Calculated properties

Crystal, Case, Functional, Length of the first reactant's iridium–oxygen bond undergoing reaction [Å], Ir–O Mayer bond order in the first reactant (reacting bond), Ir partial charge in the first reactant (Hirshfeld scheme) [e], "Si–N bond length (reacting bond, second reactant) [Å]", Si–N Mayer bond order in the second reactant (reacting bond), Si Hirshfeld charge (reactant 2) [e]
gas-phase ligand exchange Ir(acac)(cod) + SiH3N(CH3)2 → Ir(N(CH3)2)(cod) + SiH3OC(CH3)(CHC(CH3)(O)), "acac: acetylacetonate, cod: 1,5-cyclooctadiene", ωB97X-D3(BJ), 2.06, 0.87, 0.20, 1.72, 1.11, 0.34